clean Si(100)-p(2×2) with buckled dimers, one impact of a neutral 25 eV C atom, normal incidence, impact parameter 1.79 Å to a topmost Si and 0.84 Å to a second Si 1.4 Å below the top, T = 0 K | r2SCAN (remark: not checked against measurements; not converged with the k-mesh; one trajectory, not a mean; too near zero to tell its sign) | lasting energy change (of the relaxed slab holding the C and whatever left it, at rest, over the untouched slab and the free projectile): -0.16 eV
fluorinated m-HfO2(-111) (18.3 F nm⁻²) after 4.6 nm⁻² O → 2 F exchanges, one impact of a neutral 50 eV Ar atom, perpendicular incidence, target point 0.1 Å from the highest Hf, line 1.35 Å from F lying 1.2 Å above the top and 1.67 Å from F lying 1.0 Å above the top, substrate at 0 K | r2SCAN+rVV10 on r2SCAN geometries (remark: not checked against measurements; a longer run might end differently; one trajectory, not a mean) | lasting energy change (of the relaxed slab and whatever left it, at rest, over the untouched slab and the free projectile): 3.19 eV
reconstructed amorphous SiO2 with F, one impact of a neutral 5 eV F atom, normal incidence, impact line 0.56 Å from a F atom 1.4 Å below the top and 0.92 Å from a Si atom 2.3 Å below the top, slab at 0 K | PBEsol on r2SCAN geometries (remark: not checked against measurements; one trajectory, not a mean; a learned potential made the glass) | lasting energy change (of the relaxed slab holding the F and whatever left it, at rest, over the untouched slab and the free projectile): -1.18 eV
(2×1)-reconstructed Si0.5Ge0.5(100) surface with every dimer atom capped by a single Cl, one impact of a neutral 25 eV Kr atom, θi = 0°, b = 0.53 Å from Cl at +2.0 Å and 1.22 Å from Ge at 0 Å relative to the top, T_slab = 0 K | r2SCAN+rVV10 on r2SCAN geometries (remark: not checked against measurements; one trajectory, not a mean) | lasting energy change (of the relaxed slab and whatever left it, at rest, over the untouched slab and the free projectile): 5.41 eV